{"formula": "In4N2PSb", "sg": "No. 156", "case": "-2% biaxial strain in the (0001) plane", "xc": "r2SCAN+D3(BJ)-ATM", "calculated band gap [eV]": 0.00}
{"formula": "intermetallic NiAu2Cu", "sg": "No. 47", "xc": "HSE06", "calculated band gap [eV]": 0.00}
{"formula": "intermetallic ScZrCuZn", "sg": "No. 99", "xc": "HSE06", "calculated band gap [eV]": 0.00}
{"formula": "1T-titanium(IV) sulfide", "case": "-1% uniaxial strain along [11-20]", "expt.": "unstrained TiS2 (C6 (CdI2 type), P-3m1): optical gap = 0.7 eV (298 K, near-stoichiometric, slightly Ti-rich)", "xc": "HSE06+D3(BJ)", "remark": "doubtful", "calculated band gap [eV]": 0.29}
{"formula": "Ge3Si2C", "sg": "No. 119", "case": "at 10 GPa", "xc": "GGA-PBEsol", "calculated band gap [eV]": 0.00}
{"formula": "cadmium mercury zinc selenide Cd2HgZnSe4", "sg": "No. 160", "xc": "GGA-PBEsol", "remark": "doubtful: the gap is so narrow that the bands may be crossed or inverted", "calculated band gap [eV]": 0.03}
{"formula": "zirconium titanium hafnium nitride Zr2TiHfN4", "sg": "No. 156", "xc": "HSE06", "calculated band gap [eV]": 0.00}
{"formula": "La4Se3SCl4", "sg": "Pm", "xc": "HSE06", "calculated band gap [eV]": 2.21}
{"formula": "vanadium molybdenum nitride V2MoN3", "sg": "No. 155", "case": "on the lattice of Ta2MoN3", "xc": "HSE06", "calculated band gap [eV]": 0.00}
{"formula": "In2O3", "sg": "P63/mmc", "expt.": "In2O3 (cubic, Ia-3): band gap = 2.8 eV", "xc": "LDA", "calculated band gap [eV]": 0.79}
{"formula": "InGa3PBi3", "sg": "No. 25", "xc": "GGA-PBEsol", "calculated band gap [eV]": 0.00}
{"formula": "InGa5BAs7", "sg": "R3m", "case": "-3% uniaxial strain along [0001]", "xc": "GGA-PBEsol", "calculated band gap [eV]": 0.00}
{"formula": "silver copper aluminum oxide AgCuAl2O4", "sg": "No. 187", "case": "+1% biaxial strain in the (0001) plane, other dimensions held", "xc": "r2SCAN0", "calculated band gap [eV]": 3.31}
{"formula": "Cu2CdGeSTe3", "sg": "No. 8", "xc": "LDA", "calculated band gap [eV]": 0.00}
{"formula": "intermetallic Zr3RhAl3Sn2", "sg": "No. 189", "xc": "GGA-PBEsol", "calculated band gap [eV]": 0.00}
{"formula": "aluminum carbide Al2C3", "sg": "No. 12", "case": "on the lattice of Mg2C3", "xc": "rSCAN", "calculated band gap [eV]": 0.00}
{"formula": "PtSi4C4Sn", "sg": "No. 156", "case": "+1% biaxial strain in the (11-20) plane", "xc": "HSE12s+SOC", "calculated band gap [eV]": 0.00}
{"formula": "α-tin(II) sulfide", "case": "-2.25% biaxial strain in the (001) plane, other dimensions held", "expt.": "unstrained SnS (orthorhombic, Pnma): band gap = 1.08 eV", "xc": "CAM-B3LYP", "calculated band gap [eV]": 3.53}
{"formula": "BeSiB", "sg": "No. 216", "xc": "HISS", "calculated band gap [eV]": 0.00}
{"formula": "indium gallium aluminum phosphide InGa2AlP4", "sg": "No. 12", "case": "on the lattice of InGa2AlAs4", "xc": "optB88-vdW", "calculated band gap [eV]": 0.00}
{"formula": "Sb2AlNAs2", "sg": "No. 156", "xc": "LDA (VWN)", "calculated band gap [eV]": 0.00}
{"formula": "bismuth indium telluride BiIn3Te6", "sg": "No. 160", "xc": "HSE06", "calculated band gap [eV]": 0.00}
{"formula": "Hg3ZnSeTe3", "sg": "No. 25", "case": "+2.4% biaxial strain in the (001) plane, other dimensions held", "xc": "LDA", "calculated band gap [eV]": 0.00}
{"formula": "Ca4AsSbO", "sg": "I4mm", "case": "-0.8% biaxial strain in the (100) plane", "xc": "GW (G₀W₀@PBE)", "calculated band gap [eV]": 2.17}
{"formula": "AgGaSe2O8", "sg": "No. 12", "xc": "HSEsol", "calculated band gap [eV]": 3.13}
{"formula": "bismuth trioxide (Bi2O3)", "sg": "No. 160", "expt.": "Bi2O3 (α, monoclinic, P21/c): band gap = 2.8 eV", "xc": "HSE06+D3", "remark": "doubtful: two programs disagree under rev-vdW-DF2", "calculated band gap [eV]": 3.32}
{"formula": "CrCu3Se4", "sg": "P-43m", "xc": "HSE06", "calculated band gap [eV]": 0.00}
{"formula": "CdMg2Te3", "sg": "Cc", "xc": "GW (G₀W₀@r2SCAN)", "calculated band gap [eV]": 3.13}
{"formula": "Sn2SeS3", "sg": "R-3m", "case": "-2.4% biaxial strain in the (0001) plane", "xc": "DD-r2SCANH", "calculated band gap [eV]": 1.84}
{"formula": "Ba2HgO2Br2", "sg": "No. 12", "case": "+2.4% uniaxial strain along [001]", "xc": "HSE06", "remark": "doubtful: the step to a band edge, which was taken from another method's bands, may not hold here", "calculated band gap [eV]": 4.93}
{"formula": "intermetallic ScRhZn4", "sg": "No. 216", "xc": "TASK", "calculated band gap [eV]": 0.55}
{"formula": "SbAu3", "sg": "Pmmn", "xc": "GGA-PBEsol", "calculated band gap [eV]": 0.00}